Computed values

[MACE-MPA-0 (machine-learned potential)] triclinic GaSiGe2 [P1], P1-ordered, unlike-pair fraction 50%: energy relative to the ordered P2 structure = -14.45 meV per atom